Computed values

Q: What does DFT-r2SCAN give for MnFeCo2Ni4 (C2/m)?
A: The D(E) averaged from about 0.4 eV below to about 0.4 eV above EF is 0.689 states/eV per atom, the spin polarisation near the Fermi level is -52.66 % and the largest local magnetic moment (spin contribution) is 3.403 μB.

Q: What does DFT-PBEsol give for hcp elemental ruthenium?
A: The D(E) averaged from about 0.4 eV below to about 0.4 eV above EF is 0.805 states/eV per atom.